Computed values

| Crystal | Space group | Method | Remark | Result |
|---|---|---|---|---|
| BaLa2ZnTe5 | I4/mcm | PET-MAD-S 1.6 (machine-learned potential) | without LO-TO splitting | highest Γ-point phonon frequency 215 cm-1 |
| K3YLu2Te6 | C2/m | r2SCAN+rVV10 | - | formation energy -1.61 eV/atom |
| CuMoO4-III | P-1 | HSE12 | not the ground state | largest on-site spin moment 0.801 μB |
| Ta2VFe2Co | C2/m | PET-OMat-S (machine-learned potential) | - | polycrystalline shear wave velocity 2.596 km s⁻¹; Debye temperature from elastic constants 365.2 K |